Computed values

| Compound | Symmetry | Case | Theory | Result |
|---|---|---|---|---|
| O6RaSeV | P312 | under an applied pressure of 6 GPa | r²SCAN | atomic volume 13.7 Å^3/atom |
| CeO6SbZr | P312 | - | HSE | net spin moment 0.11 μ_B/atom |